DFT results

- diamond(110):H, neutral S atom on C's site, periodic surface cell, 1.07 nm²: HSE06-D3(BJ)//r2SCAN+rVV10 (remark: r2SCAN+rVV10 missed its lab check; a carrier lies partly on the slab's underside; its electronic state is in doubt; the reference's carrier lies at the surface, so it depends on that one's depth) surface segregation energy from the fifth atomic layer (negative if favorable) -6.21 eV, total-energy difference E_3 − E_5 for segregation from the fifth to the third atomic layer -0.52 eV, energy of segregation from the 5th to the 4th atomic layer (negative when favoured) -0.11 eV
- clean AlN(11-20), neutral Sb atom on N's site, 1.07 nm² cell: HSE06-D3(BJ)//r2SCAN+rVV10 (remark: r2SCAN+rVV10 missed its lab check; includes a rearrangement of the surface) segregation energy from the fifth atomic layer to the surface layer, negative if favorable -7.06 eV, segregation energy from the fifth atomic layer to the second atomic layer (negative if favourable) -1.49 eV, segregation energy to the third atomic layer referenced to the fifth, negative if favourable -0.66 eV, segregation energy from the fifth atomic layer to the fourth atomic layer (negative if favourable) -0.12 eV
- diamond(110):H, neutral Si atom on C's site, periodic surface cell, 1.07 nm²: HSE06-D3(BJ)//r2SCAN+rVV10 (remark: r2SCAN+rVV10 missed its lab check) surface segregation energy from the fifth atomic layer (negative if favorable) -1.87 eV, E_seg (atomic layer 5 → 2, negative = favorable) -0.76 eV, total-energy difference E_3 − E_5 for segregation from the fifth to the third atomic layer -0.18 eV, energy of segregation from the 5th to the 4th atomic layer (negative when favoured) -0.04 eV